weberite-type Y3TaO7 (space group C2221) by r2SCAN meta-GGA -> electronic permittivity by r2SCAN 4.19
monoclinic CaGaGeN3 (space group Cc) by r2SCAN meta-GGA -> electronic permittivity by r2SCAN 5.09
B4C (space group C2) by r2SCAN meta-GGA -> electronic permittivity by r2SCAN 6.81
monoclinic In4GaN5 (space group P21) by r2SCAN meta-GGA -> electronic permittivity by r2SCAN 8.82